Simulation summary

ordered HfSe1.5Te0.5 [Pm], ultrathin sheet, 1-layer
functional: r2SCAN+D3(BJ)
EA: 4.88 eV

PdN2O6 [P21/c], ultrathin sheet, 2-layer
functional: rVV10
EA: 5.69 eV

Al3PAs2(10-10) surface [P63mc], 10.3 Å thin film
functional: HSEsol
EA: 3.72 eV

PdBaO3(11-20) surface [P63mc], 8.5 Å thin film
functional: DFT-r2SCAN
EA: 3.88 eV

Ba4N2HBr(11-20) surface [R-3m], 6.0 Å thin film
functional: r2SCAN+D3(BJ)-ATM
EA: 1.26 eV

SrMg2H6 [P-31m], (10-11) surface, 10.0 Å film
functional: DFT-HSE06
remark: doubtful: the run may have ended in a false, metastable or unconverged electronic or spin state
EA: 1.83 eV

Cd2Cs2OSe2(010) surface [C2/m], 4.3 Å thin film
functional: DFT-HSE06
EA: 1.15 eV

Bi5SbS3Te6, Se incorporated on the Te sublattice (Se_Te) (site 2 of 6) in a sheet, sublattice concentration 1/12
functional: DFT-HSE06
remark: doubtful
EA: 4.30 eV

ordered InP0.5As0.5(010) surface [Cm], 6.3 Å thin film
functional: DFT-PBEsol
EA: 4.61 eV

GaB2P3 [Imm2], (100) surface, 10.1 Å film
functional: DFT-PBEsol
EA: 4.88 eV

Mn2PbBr6, I incorporated on the Br sublattice (I_Br) (next to 3 Mn) in a sheet, sublattice concentration 1/18
functional: DFT (LDA)
EA: 4.58 eV

In3GaSe3S, sheet
functional: DFT-r2SCAN
EA: 4.29 eV